Simulation summary

When Rh4Si3Sb (Pm, monoclinic) is calculated with DFT (r2SCAN), the shear modulus μ is 84.9 GPa, the modulus of elasticity in tension is 220 GPa, the ν is 0.30, the D_calc is 8.48 g/cm³, the B is 180 GPa and the universal anisotropy index (5G_V/GR + KV/KR − 6) is 0.49.

When Cd4ZnSe5 (R3m, rhombohedral) is calculated with r2SCAN+rVV10, the shear modulus μ is 15.9 GPa, the modulus of elasticity in tension is 43.7 GPa, the ν is 0.37, the D_calc is 5.56 g/cm³, the B is 55.7 GPa and the universal anisotropy index (5G_V/GR + KV/KR − 6) is 1.2.